Computed values

cubic YN (100)/tetragonal RbAlF$_{4}$ (001) interface; r2SCAN+rVV10; interface separation energy: 0.237 J/m²; minimum atom–atom distance between film and substrate: 3.02 Å; interfacial dipole shift: 1.10 eV
cubic Ba$_{2}$MgWO$_{6}$ (110)/cubic Si (100) interface, lattice match 4; r2SCAN+rVV10; interface separation energy: 1.62 J/m²; minimum atom–atom distance between film and substrate: 1.71 Å; interfacial dipole shift: -1.79 eV